DFT results

With MGGAC, we obtain for La2Ni2Au(110) (Cmmm, orthorhombic) (11.3-Å-thick slab) a density of states N(E) averaged over approximately E_F ± 0.2 eV of 0.807 states/eV per atom.